Calculated properties

compound & space group & functional & computed least direct gap [eV] \\
\hline
BaGaAlO$_4$ & P6$_3$ & HSE06 & 5.50 \\
stannite Cu$_2$HgSiTe$_4$ & I-42m & HSE06 & 0.88 \\